Task: estimate the r²SCAN+rVV10 result for a surface Al atom (bonded to 6 Ru and 2 Al, and to F of the adsorbate; 0.1 Å above the adsorbate-free surface's top heavy atom) beside reacted SF6 (split into F3S (on Ru), 2 × F (on Al and Ru) and F (on Al)) on clean RuAl(110) (coverage 1.00 × 10¹⁴ cm⁻²) (remark: other products may be lower).
Answer: shortest Al–Ru bond length 2.52 Å, max. Al-Ru bond distance 2.66 Å, lower end of the Al–Al bond-length range 2.91 Å, d_max(Al–Al) 3.00 Å and d(Al–F_ads) 1.89 Å